NiAu<sub>2</sub>Ag (#8) by GGA-PBEsol (remark: doubtful) → E<sub>mix</sub> (ref. Au<sub>3</sub>Ag and Ni<sub>3</sub>Ag, both Pmm2) 41.10 meV atom⁻¹